DFT results

Compound; Symmetry; System; Theory; Remark; Result
Au3 Hf2 Rh1; P4mm, no. 99; -; DFT-HSE06; -; density of states within about 0.2 eV of the Fermi level 0.324 states/eV per atom
Ti4 Zn1; I4/mmm, no. 139; -; SevenNet-l3i5 (machine-learned potential); -; "elastic constant C44 29.12 GPa; Poisson's ratio (Hill average) 0.438; longitudinal speed of sound in a polycrystal 5.159 km/s; transverse speed of sound in a polycrystal 1.715 km/s; elastic Debye temperature 227.1 K"
In2 S1 Se2; R3̄m, no. 166; -; HSE06+D3; -; calculated band gap 1.04 eV
Na2SeO4; I-42m; on the lattice of Na2TeO4; DFT-PBEsol; -; calculated smallest direct gap 3.854 eV
O1 Sc6; P3̄1m, no. 162; -; DFT-r2SCAN; -; "lattice constant a 5.703 Å; lattice constant c 5.217 Å; density 3.229 g/cm³; mean distance to the nearest neighbour 2.241 Å; shortest distance from O to its first shell of neighbours 2.241 Å; longest distance from O to its first shell of neighbours 2.241 Å"
Ca3 Ir6 Lu2 Y1; Cmmm, no. 65; -; vdW-DF-cx; -; density of states within about 0.4 eV of the Fermi level 0.421 states/eV per atom
Ag1 F6 Ga1 Sn1; P3, no. 143; +1.5% biaxial strain parallel to (0001); DFT-PBEsol; -; calculated smallest direct gap 3.588 eV
Mg1 Sb1 Ta1; P4/nmm, no. 129; -; DFT-r2SCAN; -; resistivity times mean free path, ρλ (along c) 50.27 10⁻¹⁶ Ω m²
Au2Sc2SeS3; Cm; -; DFT-r2SCAN; -; formation energy -1.23 eV per atom
CsLiTeO4; F-43m; -; AM05; doubtful; hole mass (harmonic mean over directions) 2.574 m_e
ordered Zr₀.₅Ti₀.₅Te₂; C2/m, no. 12; +2.4% [100] uniaxial strain; DFT (LDA); -; calculated band gap 0.00 eV
Ba2 C3 Cd1 N6; C2/m, no. 12; -; DFT (LDA); -; hole mass (harmonic mean over directions) 1.150 m_e
Ca2 Ge1 Se3; P3̄m1, no. 164; -; WC; -; hole mass (harmonic mean over directions) 0.667 m_e
Ba1 Na2 O4 Sn1; I4̄2m, no. 121; -; DFT (LDA); -; "mean electronic relative permittivity 3.552; long-wavelength refractive index (mean over directions) 1.885; birefringence (extraordinary less ordinary index) 0.021"
Ir5 Ta1; Cmmm, no. 65; -0.75% biaxial strain parallel to (001); DFT-r2SCAN; -; calculated band gap 0.00 eV
C3 N6 Y2; C2/m, no. 12; -; v2-sregTM; doubtful; hole mass (harmonic mean over directions) 1.533 m_e